Simulation summary

Ba3Ge2N2 (space group No. 11), species: N2; r²SCAN; average N2 desorption energy for complete release 1.96 eV per molecule; maximum mass loss as N2 4.8 %